DFT results

Crystal; Symmetry; System; Method; Mean isomer shift δ with respect to metallic ruthenium [mm/s]
Ga1 Ru3 Ti2; #164; 99Ru Mössbauer spectrum; r2SCAN; -0.23
Ir1 Ru5; #8; 99Ru Mössbauer spectrum; r2SCAN; -0.01
Cd1 Ru4 Sc5; #123; 99Ru Mössbauer spectrum; r2SCAN; -0.09
Ru5 Sc1 Y4; #123; 99Ru Mössbauer spectrum; r2SCAN; -0.19
Mg2Ru5GaP2; P4/mbm; 99Ru Mössbauer spectrum; r2SCAN; -0.52
Au1 Ru4 Zr5; #123; 99Ru Mössbauer spectrum; r2SCAN; -0.02
Pd1 Ru3 Y4; #123; 99Ru Mössbauer spectrum; r2SCAN; -0.19
Ga6 Ni1 Ru5; #71; 99Ru Mössbauer spectrum; r2SCAN; -0.60
B2 Hf2 Mo1 Ru5; #127; 99Ru Mössbauer spectrum; r2SCAN; -0.11
Ga6 Ir1 Ru5; #71; 99Ru Mössbauer spectrum; r2SCAN; -0.60
B2 Ru5 Ta3; #127; 99Ru Mössbauer spectrum; r2SCAN; -0.13
Ni1 Ru3 Sc4; #123; 99Ru Mössbauer spectrum; r2SCAN; -0.08
B4 Ru5 Zn2; #55; 99Ru Mössbauer spectrum; r2SCAN; -0.36
Sc4MoRu5; P4/mmm; 99Ru Mössbauer spectrum; r2SCAN; -0.08
Ga1 Ru1 U1; #189; 99Ru Mössbauer spectrum; r2SCAN; 0.05
Ni2 Ru1 Y6; #71; 99Ru Mössbauer spectrum; r2SCAN; -0.05
Rh1 Ru4 Ti5; #123; 99Ru Mössbauer spectrum; r2SCAN; 0.03
Ta2Ru5B2As; P4/mbm; 99Ru Mössbauer spectrum; r2SCAN; -0.27
Ge1 Ru2 Sb1; #26; 99Ru Mössbauer spectrum; r2SCAN; -0.65
Ru4 Ta3 Ti1; #47; 99Ru Mössbauer spectrum; r2SCAN; 0.00
Y6Ru5Cu; Immm; 99Ru Mössbauer spectrum; r2SCAN; -0.16
Ti6Ru5Ga; Immm; 99Ru Mössbauer spectrum; r2SCAN; 0.05
Ga6 Mn1 Ru5; #71; 99Ru Mössbauer spectrum; r2SCAN; -0.60
Pt1 Ru5 Zr6; #71; 99Ru Mössbauer spectrum; r2SCAN; -0.04
Nb5VRu4; P4/mmm; 99Ru Mössbauer spectrum; r2SCAN; 0.04
Nb3 Ru3 Ta2; #160; 99Ru Mössbauer spectrum; r2SCAN; 0.02
Al1 Ga2 Ru3; #65; 99Ru Mössbauer spectrum; r2SCAN; -0.52
Ru5 Sc4 Y1; #123; 99Ru Mössbauer spectrum; r2SCAN; -0.13
B2 Hf2 Ru5 Ta1; #127; 99Ru Mössbauer spectrum; r2SCAN; -0.14
ordered Zr₀.₂Ti₀.₈Ru; #123; 99Ru Mössbauer spectrum; r2SCAN; 0.01
Ru3 Y2; #64; 99Ru Mössbauer spectrum; r2SCAN; 0.23
Al1 Ru5 Si2 Zr2; #127; 99Ru Mössbauer spectrum; r2SCAN; -0.33